Calculated properties

Within CCSD(T)//PBE0-D3(BJ), the gas-phase reaction GaMe(NH2)2 → Ga(NH2)2 + Me (remark: not checked against measurements; a structure keeps a stray imaginary mode) is found to have a BDE at 298 K of 331.3 kJ mol⁻¹.